HSE run on GaAl₃InSb₅ in Cm finished: hole effective mass (harmonic mean over directions) = 0.153 m₀, median energy of optical transitions = 3.978 eV
GGA-PBEsol run on tetragonal YC₂, Lu replacing Y, 1 in every 8 substituted finished: substitution energy E_sub = 0.2 eV